Simulation summary

Calculations on Al5PNAsSb2 (space group #8) with SevenNet-0 (machine-learned potential) (remark: doubtful: the cell and its end members may not have kept one structure) yield an enthalpy of mixing ΔH_mix from the Imm2 end members Al5P2AsSb2 and Al5N2AsSb2 of 32.10 meV/atom.
With MACE-MPA-0 (machine-learned potential), we obtain for the (11-20) surface of Co4ZnGa3 (space group R-3m) (10.0 Å film) a surface energy of 1.61 J/m2.
With PBEsol, we obtain for LiCa4Sc3 (space group Cmmm) a DOS within ~0.4 eV of EF of 1.796 states/eV per atom, a G_Hill of 9.81 GPa, a Hill Young's modulus EH of 26.15 GPa, a max. Γ phonon freq. (computed cell) of 259.6 cm⁻¹, an enthalpy of mixing ΔH_mix from the Cmmm end members Ca5Sc3 and Li5Sc3 of -3.026 meV/atom and a Poisson's ratio (Hill) of 0.333.
Calculations on the neutral nitrogen vacancy (V_N) (next to 3 Ge) in ZrGe5N8 (space group #82) (28-site supercell) with PBEsol (remark: doubtful) yield a total spin magnetic moment of the cell of 0.479 μB and a largest local magnetic moment (spin contribution) of 0.042 μB.
Calculations on stannite AZTS with vdW-DF-cx yield a G_Hill of 16.15 GPa, a Hill Young's modulus EH of 44.63 GPa, a single-crystal elastic constant C11 of 69.88 GPa, a single-crystal elastic constant C12 of 54.99 GPa, a single-crystal elastic constant C13 of 58.23 GPa and a single-crystal elastic constant C33 of 90.54 GPa.
With r2SCAN, we obtain for nitrogen substituting for oxygen (N_O) (4-fold site) in Fe2Ba3O5Br2 (space group #199) (1/10 substitution) (remark: not the ground state) a cell length a of 10.12 Å, a mean dopant–nearest-neighbour distance of 1.691 Å and a lattice volume change on a per-atom basis of -0.131 %.
Calculations on niobium substituting for titanium (Nb_Ti) (site 1 of 2) in RhTi3 (space group #63) (1/24 substitution) with BEEF-vdW yield a DOS within ~0.4 eV of EF of 1.059 states/eV per atom.
Calculations on the neutral sulfur vacancy (V_S) (next to 1 Pt and 2 Ti) in PtTiS2Se2 (space group #6) (24-site supercell) with HSE06 (remark: doubtful: the cells may differ in a second way, such as a distortion that only some of them made, so their differences needn't come from the stated change) yield a theoretical largest gap near EF of 0.880 eV and a theoretical electronic gap between occupied and empty levels of 0.880 eV.
With r²SCAN+rVV10, we obtain for the (101) surface of Tl2MnCl2Br4 (space group I4/mmm) (5.7 Å film) an electron affinity of 5.90 eV.
With HSEsol, we obtain for AuKSe (010) (space group #63) (slab thickness = 8.1 Å) a valence band maximum below the vacuum level of 5.07 eV.
Calculations on AlGaSc4N2 (11-20) (space group #187) (slab thickness = 6.4 Å) with HSE06 yield a theoretical bandgap energy of 0.00 eV.
With r2SCAN, we obtain for GaV3C (space group #63) an E_f of -0.51 eV/atom.
With HISS+SOC, we obtain for HgCd2S3 (space group #9) a theoretical largest gap near EF of 1.908 eV and a theoretical electronic gap between occupied and empty levels of 1.908 eV.
With PBEsol, we obtain for Sn2In2AuSb (11-20) (space group #166) (slab thickness = 5.4 Å) an E_vac − EF of 3.99 eV.
With LDA+U, we obtain for TiErGe (001) (space group #129) (slab thickness = 7.6 Å) a surface energy of 0.64 J/m2.
Calculations on MgCsH3 (space group #166) with SevenNet-0 (machine-learned potential) yield an E_f of -0.27 eV/atom.
With PET-OMat-S (machine-learned potential), we obtain for AlAg6 (0001) (space group #148) (slab thickness = 4.7 Å) a surface energy of 0.74 J/m2.
With BLYP, we obtain for Bi2CuY (space group #129) (remark: doubtful: it includes the strain energy of another functional's geometry) an E_f of -0.27 eV/atom.
With HSE06, we obtain for CrY2MgB (space group #123) an aggregate shear-wave velocity VS of 3.046 km s⁻¹ and a θD from elastic constants of 356.1 K.
With PBEsol, we obtain for tantalum substituting for titanium (Ta_Ti) in iron(III) titanate (Fe2TiO5) (space group #15) (1/4 substitution) a theoretical largest gap near EF of 0.590 eV and a theoretical electronic gap between occupied and empty levels of 0.000 eV. Experiment gives undoped Fe2TiO5 (pseudobrookite, Cmcm) a band gap of 2.3 eV.
Calculations on La5BaSb6 (space group #12) with BLYP yield a DOS within ~0.4 eV of EF of 0.563 states/eV per atom.
With r2SCAN, we obtain for Ga6FeY2 (space group #225) a net magnetization of 0.24 μB per atom.
With r2SCAN, we obtain for a neutral Ga-on-In antisite (next to 1 Ga, 2 Se and 1 Te) in a sheet of In2Ga4Te5Se (36-atom cell) a theoretical largest gap near EF of 1.788 eV and a theoretical electronic gap between occupied and empty levels of 1.788 eV.
With r2SCAN, we obtain for Sn substituting for Ga in Rh3NiGa2 (space group P4/mmm) (1 in 8) a DOS within ~0.4 eV of EF of 0.542 states/eV per atom, a spin polarisation in the vicinity of the Fermi level of -46.26 %, a total spin magnetic moment of the cell of 6.464 μB and a largest local magnetic moment (spin contribution) of 0.979 μB.
With HSE06, we obtain for the (101) surface of MoIr3Al2 (space group P4/mmm) (13.8 Å film) a theoretical bandgap energy of 0.00 eV.
With PBEsol, we obtain for Al2InP3 (space group #9) a volume per atom of 21.9 Å³ per atom.
Calculations on the neutral zinc vacancy (V_Zn) in SnZnCu2O4 (space group #12) (32-site supercell) with r2SCAN (remark: doubtful) yield a total spin magnetic moment of the cell of 2 μB.
Calculations on tungsten substituting for tantalum (W_Ta) in RhTaZr2 (space group #123) (1/8 substitution) with r2SCAN yield a cell length a of 3.299 Å, a c lattice constant of 6.929 Å, a mean dopant-site bond length (CN = 14) of 3.124 Å and a lattice volume change on a per-atom basis of -0.446 %.
Calculations on ZnSrLiF6 (11-20) (space group #149) (slab thickness = 7.7 Å) with r2SCAN yield an E_vac − EF of 8.89 eV.
Calculations on bismuth substituting for sulfur (Bi_S) in Cd3BeS4 (space group #215) (1/16 substitution) with PBEsol yield an energy of substitution of 3.35 eV.
With r2SCAN, we obtain for Mo11HfGe4 (space group #9) (distant dopant pair) (remark: doubtful) an E_int of the pair (< 0 for attraction) of 0.064 eV.
Calculations on the (010) surface of Ba2GeO2S2 (space group P21/m) (6.1 Å film) with HSE06 yield a theoretical lowest direct band-gap energy E_dir of 4.364 eV.